Simulation summary

Formula; Symmetry; System; Theory; Remark; Q_eff ⊥ c (300 °C, Ca antisite-vacancy pair, formation + migration) [eV]; Q_eff ⊥ c (300 °C, Si antisite-vacancy pair, formation + migration) [eV]
CaSi2; R-3m, #166; Si excess of 0.2 at.%; r²SCAN + dilute-defect thermodynamics; "this method missed its lab check on diffusion in compounds; a lower path may exist"; 7.46; 1.09